clean cubic TaN(100) in a distorted geometry, surface Ta atom (bonded to H and 5 N; 0.5 Å below the adsorbate-free surface's top heavy atom) beside reacted HF (split into F (on Ta) and H (on Ta)), θ = 0.65 nm⁻² by r2SCAN on r2SCAN+rVV10 geometries (remark: the thin slab distorts; the surface is metastable, as it has a lower form; other products may be lower) -> Q_Bader of Ta (ground state) 1.97 e, QTAIM charge of Ta in the presence of the core hole, including the hole's charge 1.43 e